Calculated properties

Within r²SCAN, an amorphous SiO2/HfO2 gate stack with 75% Zr–25% Bi oxide dipole layer (remark: a learned potential made the glass) is found to have a threshold-voltage change (ΔV_TH) of -0.337 V, a thickness increment Δt of 2.79 Å and an energy per cation with respect to the bulk crystalline oxide of 0.157 eV.

Within r2SCAN+rVV10, rhombohedral KNdTe2(10-14) with a cubic strontium telluride (100) overlayer is found to have a separation work of 0.797 J/m2, a shortest interatomic distance across the interface of 3.25 Å and an interfacial dipole energy of -0.220 eV.

an aluminum phosphide/Al0.5Ga0.5As0.75Sb0.25 heterostructure, pseudomorphic on GaAs(001) was studied in HSE06 + spin-orbit coupling, where its CBO (Al0.5Ga0.5As0.75Sb0.25 relative to AlP) equals 0.650 eV, its VBO (AlP relative to Al0.5Ga0.5As0.75Sb0.25) equals -1.09 eV, its calculated band gap E_g of AlP equals 1.89 eV and its calculated band gap E_g of Al0.5Ga0.5As0.75Sb0.25 equals 1.44 eV.

Within r2SCAN+rVV10, P63/mmc C(0001) on I4/mmm PbF4(001) is found to have a shortest interatomic distance across the interface of 2.79 Å and an interfacial dipole energy of -4.12 eV.

Be2F17H4Li2Lu3NNa (R3) was studied in PBE0, where its magnetic moment equals 0.00 μB per atom.

P-3m1 CaI2(0001) on P-3m1 Pd3P2S8(0001) was studied in r2SCAN+rVV10 with HSE06 band edges, where its VBO (CaI2 relative to Pd3P2S8) equals 0.214 eV and its CBO (CaI2 relative to Pd3P2S8) equals 1.97 eV.

Within r²SCAN, rhombohedral lanthanum aluminium oxide is found to have a shear modulus G of 110 GPa and an E of 280 GPa.

a cubic gold(100)/tetragonal zinc aluminum selenide (001) Schottky contact, lattice match 2 was studied in r2SCAN+rVV10 with HSE06 band edges (remark: this method failed a lab check: a barrier's change between two metals on one substrate), where its n-type Schottky barrier height equals 1.95 eV and its p-type Schottky barrier height equals 1.28 eV.